DFT results

When Hf2Zr2N3 [C2/m] is calculated with HSE06, the electronic DOS in a window of about ±0.2 eV centered on the Fermi energy is 0.314 states/eV per atom. We ran BEEF-vdW on HfTiV2Ge2 [Cmcm] and found that its electronic DOS in a window of about ±0.4 eV centered on the Fermi energy is 0.650 states/eV per atom. When V_Ga× (10-fold site) in Ga₉Fe₂La [P6/mmm, no. 191] (24-site supercell, all Δμ = 0 relative to the elemental phases) is calculated with WC (remark: doubtful: it includes the strain energy of another functional's geometry), the ΔE_f is 1.60 eV. When Ni_Cu in CuCo₂MnN [P2/m, no. 10] (1 in every 6 substituted) is calculated with r2SCAN, the lattice parameter along the a axis is 3.723 Å, the unit cell dimension b is 3.721 Å, the c lattice constant is 3.890 Å, the average distance from the dopant site to its 12 nearest neighbors is 2.654 Å and the relative change in mean atomic volume is -0.332 %. When the (11-20) surface of HgSbAs [P3m1, no. 156] (film 21.8 angstroms in thickness) is calculated with BEEF-vdW, the WF is 4.40 eV. We ran r2SCAN on the (110) surface of Hf3SiN [Cmcm] (9.6 Å film) and found that its electronic DOS in a window of about ±0.2 eV centered on the Fermi energy is 0.593 states/eV per atom. When the (110) surface of Sn₄Pt₃ [C2/m, no. 12] (film 8.0 angstroms in thickness) is calculated with PBEsol, the WF is 4.53 eV. We ran r2SCAN on the (001) surface of PtHfGe [Pnma, no. 62] (film 11.5 angstroms in thickness) (remark: doubtful) and found that its WF is 4.21 eV. When Fe_Sn× in tetragonal Heusler SnRh₂Fe (supercell of 32 atoms) is calculated with r2SCAN, the mean outward relaxation of the nearest neighbours around the defect is -0.059 Å and the largest host-atom relaxation distance is 0.067 Å. When NiTiSc [P-62m, no. 189] is calculated with HSE06 (remark: doubtful: it includes the strain energy of another functional's geometry), the enthalpy of formation is -0.33 eV per atom. We ran DD-r2SCANH on a neutral K-on-Pb antisite in KPbP [P63mc] (24-atom cell) (remark: doubtful: a hybrid seldom loses a moment, so this one has probably kept a false state from its start) and found that its calculated maximum bandgap in the neighbourhood of the Fermi energy is 0.788 eV, its calculated gap between the highest occupied and lowest unoccupied levels is 0.000 eV, its total spin magnetic moment of the cell is 0.000 μB and its maximum local spin moment is 0.000 μB. When the (110) surface of Al₄ZnNi [I4₁/amd, no. 141] (film 10.2 angstroms in thickness) is calculated with BEEF-vdW, the electronic DOS in a window of about ±0.2 eV centered on the Fermi energy is 0.418 states/eV per atom. When N substituting for O in BaMnCO3F2 [P63/m] (1 in 18) is calculated with r2SCAN (remark: doubtful), the calculated maximum bandgap in the neighbourhood of the Fermi energy is 1.971 eV. When Cu₂BeI₄ [I-42m, no. 121] is calculated with WC, the calculated minimum direct band gap is 2.052 eV. We ran HSE06 on the (001) surface of CuAg₂Co₂ [C2/m, no. 12] (film 11.0 angstroms in thickness) and found that its total magnetic moment per atom is 0.79 μB/atom. When Pt_Rh in RhSrKH₆ [F-43m, no. 216] (1 in every 8 substituted) is calculated with HSE06 (remark: doubtful: it includes the strain energy of another functional's geometry), the substitutional energy is 1.26 eV. We ran r2SCAN on the (010) surface of BiMoO₄ [Pnc2, no. 30] (film 5.4 angstroms in thickness) and found that its specific surface energy is 0.46 J/m2. We ran HSE06 on the (100) surface of Al₅Zn₂Ba [Immm, no. 71] (film 10.6 angstroms in thickness) and found that its WF is 3.62 eV. We ran PBEsol on Cd_Ag in MnCu₂AgSe₄ [I-42m, no. 121] (1 in every 4 substituted) and found that its electronic DOS in a window of about ±0.4 eV centered on the Fermi energy is 0.507 states/eV per atom, its spin polarization near the Fermi level is 49.04 %, its total spin magnetic moment of the cell is 9.117 μB and its maximum local spin moment is 2.935 μB. When the (10-10) surface of SnNi₂Zr [P6₃/mmc, no. 194] (film 11.0 angstroms in thickness) is calculated with LDA, the WF is 3.93 eV. When NbSe₂I₂ [C2/m, no. 12] is calculated with rev-vdW-DF2, the calculated energy band gap is 0.85 eV. When Ti_Np in NpSi₃ [P4/mmm, no. 123] (1 in every 8 substituted) is calculated with PBEsol, the electronic DOS in a window of about ±0.4 eV centered on the Fermi energy is 1.087 states/eV per atom, the spin polarization near the Fermi level is 9.21 %, the total spin magnetic moment of the cell is 2.869 μB and the maximum local spin moment is 2.367 μB. When Rh₂MgCa₂ [P4/mbm, no. 127] is calculated with HSE06, the calculated energy band gap is 0.00 eV. We ran PBEsol on the (010) surface of ZrMnP [Pnma] (5.4 Å film) and found that its ⟨d_NN⟩ is 2.425 Å, its distance between the top and bottom atomic planes of the slab is 3.636 Å and its shortest interatomic distance is 2.310 Å.